DFT results

Task: estimate the the study of adsorption in HSE06+D4 (starting from r²SCAN's structures) result for the (112) CuAu-I ordered InGaAs2 surface in P-4m2.
Answer: adsorption energy of hydrogen from HSE06 with the D4 dispersion correction 0.56 eV

Q: What does the study of adsorption in HSE06+D4 (starting from r²SCAN's structures) give for the (130) ScTi4N6 surface in Cmcm?
A: The adsorption energy of hydrogen from HSE06 with the D4 dispersion correction is -0.65 eV.

Q: What does the study of adsorption in HSE06+D4 (starting from r²SCAN's structures) give for a (0001)-oriented surface of lithium niobite (LiNbO2) (remark: at this coverage)?
A: The adsorption energy of hydrogen from HSE06 with the D4 dispersion correction is 1.24 eV.

Task: estimate the the study of adsorption in HSE06+D4 (starting from r²SCAN+rVV10's structures) result for the (010) CdAlSbTe surface in Pmn21 (slab: large) (remark: at this coverage).
Answer: adsorption energy of hydrogen from HSE06 with the D4 dispersion correction 1.65 eV

Q: What does the study of adsorption in HSE06+D4 (starting from r²SCAN's structures) give for the (010) Hf3BN2 surface in Immm?
A: The adsorption energy of hydrogen from HSE06 with the D4 dispersion correction is -0.61 eV, the adsorption energy of nitrogen from HSE06 with the D4 dispersion correction is -1.21 eV and the HSE06-D4 adsorption energy of H relative to that of N is 0.60 eV.

Q: What does the study of adsorption in HSE06+D4 (starting from r²SCAN's structures) give for the (0001) surface of Bi2Si3O9 in P63/m?
A: The adsorption energy of hydrogen from HSE06 with the D4 dispersion correction is 0.57 eV.

Q: What does the study of adsorption in HSE06+D4 (starting from r²SCAN+rVV10's structures) give for the (010) CdInBr3 surface in Pnma (slab: large)?
A: The adsorption energy of hydrogen from HSE06 with the D4 dispersion correction is 1.76 eV.

Task: estimate the the study of adsorption in HSE06+D4 (starting from r²SCAN's structures) result for the (110) LiRh2As surface in Fm-3m.
Answer: adsorption energy of hydrogen from HSE06 with the D4 dispersion correction -0.91 eV, adsorption energy E_ads of CO calculated using HSE06 with the D4 dispersion correction -2.21 eV and HSE06+D4 adsorption energy difference ΔE_H* − ΔE_CO* 1.29 eV